DFT results

[RPBE] Ni4Mg9Sm11(1 1 0) in #65, slab: large: sulfur adsorption energy calculated with the RPBE functional = -2.96 eV